Simulation summary

HSE06 on r²SCAN geometries predicts that an O atom (neighbours Ga at 1.91 Å (which has 4 O), In at 2.05 Å (5 O), In at 2.14 Å (5 O); 2.52 Å from the defect) at an O vacancy holding one H (charge -1; as H on metal; the missing O was bonded to 2 In, 1 Ga and 1 Zn; nearest metals Ga at 1.9 Å, Zn at 2.1 Å, In at 2.2 Å, In at 2.4 Å and In at 3.6 Å) in amorphous indium gallium zinc oxide with an atomic ratio of In:Ga:Zn = 3:2:1 (remark: such values missed their lab check; a learned potential made the glass; it may ionize in a larger cell; metals trap two of the electrons, and in HSE06 such forms are almost never as stable as charge +1) has a NQCC C_Q for ¹⁷O of 3.68 MHz and an EFG tensor asymmetry of 0.48.
HSE06 on r²SCAN geometries predicts that an O atom (bonded to 1 In, 1 Ga and 1 Zn; 3.18 Å from the defect) at an O vacancy (charge 0; the missing O was bonded to 1 Ga and 2 Zn; nearest metals Zn at 1.5 Å, Ga at 1.7 Å, Zn at 1.9 Å, Ga at 3.2 Å and In at 3.6 Å) in amorphous indium gallium zinc oxide with an atomic ratio of In:Ga:Zn = 1:4:1 (remark: such values missed their lab check; a learned potential made the glass; includes a lasting rearrangement of the glass) has a NQCC C_Q for ¹⁷O of 3.92 MHz.
LAK on r²SCAN geometries predicts that an O atom (bonded to 4 In at 2.18 to 2.26 Å) in amorphous indium gallium zinc oxide with an atomic ratio of In:Ga:Zn = 10:1:1 (undefected host, quenched structure no. 5) (remark: such values missed their lab check; a learned potential made the glass) has a NQCC C_Q for ¹⁷O of 2.85 MHz.
r2SCAN meta-GGA gives an O atom (bonded to 4 In; 3.09 Å from the defect) at an O vacancy holding one H (charge +1; as H on metal; the missing O was bonded to 3 In; nearest metals In at 2.1 Å, In at 2.3 Å, In at 2.5 Å, Zn at 3.4 Å and In at 3.5 Å) in amorphous indium gallium zinc oxide with an atomic ratio of In:Ga:Zn = 5:1:6 (remark: such values missed their lab check; a learned potential made the glass) a NQCC C_Q for ¹⁷O of 3.04 MHz and an EFG tensor asymmetry of 0.71.